DFT results

According to r2SCAN+rVV10, Pmmn Cu3Al(100) on Fm-3m PbSe(111) has a smallest cross-interface atomic separation of 2.77 Å and an interface dipole barrier of 0.895 eV.

According to DFT-r2SCAN, the (100) surface plane of Bi2Pt2O7 pyrochlore has a surface energy σ of 1.1 J/m².